[PBEsol ΔSCF on r2SCAN+rVV10 geometries] hydroxylated monoclinic HfO2(-111), with 2.3 terminal OH and 2.3 bridging OH per nm², Al atom (in C2H6Al; bonded to 2 C, and to 2 O of the surface) of the adsorbed product of the step O-H* + AlMe3 → O-AlMe2* + CH4, coverage 0.76 per nm² (remark: not checked against measurements; the product may have lower forms): aluminum 2p3/2 core-electron binding energy shift (ΔCEBE) from Al bonded to 3 C in an isolated Al(CH₃)₃ molecule = -1.35 eV